First-principles data

| formula | symmetry | case | theory | closest bismuth–fluorine distance, charge state -2 [Å] | bismuth displacement from the lattice site in the -2 charge state [Å] | closest bismuth–fluorine distance, charge state -3 [Å] | bismuth displacement from the lattice site in the -3 charge state [Å] |
|---|---|---|---|---|---|---|---|
| cubic CaF2 (calcium difluoride) | Fm-3m | Bi substitutional on Ca | DD-RSH-CAM | 2.26 | 0.76 | 2.39 | 0.91 |